## pyrochlore calcium pyroniobate
DFT-HSE06 results
calculated VBM–CBM gap: 2.93 eV
observed: Ca2Nb2O7 (phase not stated): band gap = 4.3 eV (powder)

## orthorhombic Al$_{8}$SiO$_{14}$ (Pmc2$_{1}$)
r2SCAN+rVV10 results
magnetization M: 0.00 μB/atom

## Ca4SmO(BO3)3 (Cm)
r2SCAN+rVV10 results
elastic shear modulus: 41 GPa
Young's modulus: 109 GPa

## rhombohedral Sc$_{2}$BiSe (R-3m)
r2SCAN+rVV10 results
bulk modulus B: 76 GPa

## monoclinic CrV$_{2}$Te$_{4}$ (C2/m)
Meep, on r2SCAN results
extinction ratio of the wire-grid polariser at a wavelength of 193 nm: 23.0 dB
WGP transmission T (λ = 193 nm): 28 %

## Tl2Cu2SnS4 (Ibam)
DFT-r2SCAN results
bulk modulus B: 38 GPa

## monoclinic KCu$_{2}$H$_{3}$P$_{2}$O$_{8}$F$_{2}$ (C2/m)
r2SCAN+U+rVV10 results
bulk modulus B: 56 GPa

## InAsSe (Cmc21)
DFT-HSE06 results
calculated VBM–CBM gap: 1.60 eV

## cristobalite-type BAsO4 (I-4)
DFT-r2SCAN results
elastic shear modulus: 47 GPa
Young's modulus: 111 GPa

## tetragonal Sc$_{4}$Ni$_{4}$Ge$_{7}$ (I4/mmm), (101) slab, treated as non-magnetic
DFT-r2SCAN results
E$_{surf}$: 1.34 J/m²

## hexagonal V$_{2}$RhC (P6$_{3}$/mmc)
DFT-r2SCAN results
line resistivity at 8 nm linewidth and 300 K (square cross-section, r2SCAN with any spin-orbit coupling correction): 29.3 μΩ-cm
electron Drude lifetime τ$_{D}$ at T = 300 K from r2SCAN, with spin–orbit correction if any: 10.6 fs
phonon-limited resistivity at 77 K from the Ziman formula (r2SCAN, including any spin-orbit correction): 2.38 μΩ-cm
r2SCAN plasma frequency: 4.45 eV
temperature coefficient of the phonon-limited resistivity at 300 K (r2SCAN, with any spin-orbit correction): 0.405 % per K
resistivity anisotropy ρ$_{max}$/ρ$_{min}$ (r2SCAN, with any spin-orbit correction): 1.57

## orthorhombic Mn$_{2}$Pt$_{5}$Zn (Pbam)
DFT-r2SCAN results
largest site-resolved magnetic moment: 4.05 μB
μ$_{0M}$: 0.88 T
Fermi-level spin polarization magnitude: 19 %
energy change from FM to the most stable non-FM ordering: 15 meV per magnetic atom

## monoclinic Y$_{4}$Pd$_{2}$InGe$_{4}$ (C2/m)
DFT-r2SCAN results
magnetization M: 0.00 μB/atom

## orthorhombic ZrTaSb (Pnma)
DFT-r2SCAN results
magnetization M: 0.00 μB/atom

## tetragonal AgIn$_{3}$P$_{2}$Te$_{2}$ (P-4m2), temperature: 300, mass of: Te, mass: 32.1
Boltzmann equation in r2SCAN, with Te's mass set to 32.1 results
relative coherence contribution to the lattice thermal conductivity at 300 K (BTE, r2SCAN, one element's mass changed): 2.32 %
4-phonon to total scattering rate ratio τ$_{4ph}$⁻¹/τ$_{tot}$⁻¹ for heat-carrying modes with one element's mass rescaled (phonon BTE, r2SCAN, 300 K): 28.7 %
phonon MFP at 50% κ$_{L}$ accumulation at 300 K from the r2SCAN BTE with the atomic mass of one element modified: 28.7 nm
κ$_{L}$ along a at 300 K (BTE, r2SCAN, one element's mass modified): 4.45 W/m-K
κ$_{L}$ along b at 300 K (r2SCAN, phonon BTE, modified mass for one element): 4.45 W/m-K
lattice thermal conductivity along the c axis at 300 K (BTE, r2SCAN, one element's mass modified): 2.11 W/m-K

## rhombohedral GaAlSb$_{2}$ (R3m)
DFT-r2SCAN results
elastic shear modulus: 33 GPa
Young's modulus: 83 GPa